reaction Al(CH3)3* → Al(CH3)2* + CH3* on Al-terminated RuAl(100) precovered with 1.9 tmm per nm², 1.07 nm² cell, tmm: trimethylenemethane by RPBE//rev-vdW-DF2 → E_TS − E(separately adsorbed products) 0.90 eV
SiH2Cl2* → SiH2Cl* + Cl* on Si-terminated C54-TiSi2(111) with preadsorbed CH3 at 10.3 nm⁻², cell cross-section 1.36 nm^2 by r2SCAN+rVV10//rev-vdW-DF2 (remark: the same calculation in rev-vdW-DF2 missed its lab check on clean surfaces' barriers; the surface itself rearranges; the layer rearranges into a higher form than its reference, and a lower one may exist; an adsorbed state may be short-lived; the layer has a lower arrangement that the search missed; the layer rearranges into a lower form than its reference; may include a further rebuilding of the surface; the barrier may be too low, as DFT didn't follow the whole path) → E_TS − E(separately adsorbed products) 1.50 eV
the reaction CuCl* → Cu* + Cl* on Al-terminated θ-CuAl2(001) precovered with 19.2 H per nm², 1.46 nm² cell by rev-vdW-DF2 (remark: this method missed its lab check on clean surfaces' barriers; the surface itself rearranges; the barrier may be too high, as the path starts above the reactants' lowest state; the saddle has no imaginary mode on a rigid slab; the layer rearranges into a higher form than its reference, and a lower one may exist; the saddle is mainly another motion than the bond's breaking) → E_TS − E(separately adsorbed products) 0.71 eV
SiH2I2* → SiH2I* + I* on Si-terminated NbSi2(10-12) with 5.2 I nm⁻² preadsorbed, cell cross-section 1.53 nm^2 by rev-vdW-DF2 (remark: this method missed its lab check on clean surfaces' barriers; the surface itself rearranges; an adsorbed state may be short-lived; a lower path, on which other bonds change too, may exist) → E_TS − E(separately adsorbed products) 1.86 eV
Si2H6* → 2 SiH3* on I-precovered, Si-terminated Mo3Si(110) (5.9 I nm⁻²), cell cross-section 1.35 nm^2 by rev-vdW-DF2 (remark: this method missed its lab check on clean surfaces' barriers; an adsorbed state may be short-lived; the layer rearranges into a higher form than its reference, and a lower one may exist) → E_TS − E(separately adsorbed products) 1.04 eV
the reaction HCOOH* → COOH* + H* on Ru(10-15) precovered with 1.2 dmbd per nm², 1.69 nm² cell, dmbd: 2,3-dimethylbutadiene by RPBE//rev-vdW-DF2 → E_TS − E(separately adsorbed products) 1.08 eV
H–O bond cleavage in OH* on Si-terminated tetragonal WSi2(112) precovered to 14.5 O per nm², cell cross-section 1.24 nm^2 by optB88-vdW//rev-vdW-DF2 (remark: the same calculation in rev-vdW-DF2 missed its lab check on clean surfaces' barriers; the surface itself rearranges; the layer rearranges into a lower form than its reference; the layer rearranges into a higher form than its reference, and a lower one may exist; the layer has a lower arrangement that the search missed; may include a further rebuilding of the surface) → E_TS − E(separately adsorbed products) 2.06 eV
the reaction N2H4* → NH2NH* + H* on Ir(111) precovered with 3.1 acac per nm², 1.61 nm² cell, acac: acetylacetonate by RPBE//rev-vdW-DF2 (remark: the layer rearranges into a lower form than its reference; the layer rearranges into a higher form than its reference, and a lower one may exist; the layer has a lower arrangement that the search missed; the barrier may be too high, as the path starts above the reactants' lowest state; the search may have missed a lower arrangement of the layer) → E_TS − E(separately adsorbed products) 0.98 eV
Rh(CH2CHCH2)(CO)* → Rh(CO)* + CH2CHCH2* step on a mixed Al/Rh-terminated RhAl(110) slab carrying 4.9 co-adsorbed AlCl per nm², cell cross-section 1.01 nm^2 by RPBE//rev-vdW-DF2 → E_TS − E(separately adsorbed products) 0.98 eV, coverage-induced shift of the transition-state energy from its clean-surface value, both relative to the gas phase -0.56 eV
reaction Si3H8* → SiH3SiH2* + SiH3* on Si-terminated IrSi(011) (axes b < a < c) precovered with 7.6 Si per nm², cell cross-section 1.57 nm^2 by RPBE//rev-vdW-DF2 → E_TS − E(separately adsorbed products) 1.81 eV, apparent activation energy relative to the gas-phase reactant 1.07 eV
the reaction SiHCl3* → SiHCl2* + Cl* on Si-terminated MnP-type RhSi(011) (axes b < a < c) precovered with 12.6 Si per nm², 1.58 nm² cell by RPBE//rev-vdW-DF2 (remark: the surface itself rearranges; the search may have missed a lower arrangement of the layer; the saddle is mainly another motion than the bond's breaking) → E_TS − E(separately adsorbed products) 1.50 eV
SiHI3* → SiHI2* + I* step on Ni-terminated δ-Ni2Si(100), indexed with b < a < c, at an Si precoverage of 15.3 nm⁻², cell cross-section 1.05 nm^2 by RPBE//rev-vdW-DF2 → E_TS − E(separately adsorbed products) 1.20 eV, apparent activation energy relative to the gas-phase reactant 0.65 eV